## Ge₂Bi₂S₂Te₃ (R3m)
rVV10 results
remark: without LO-TO splitting
highest zone-center phonon: 221 cm⁻¹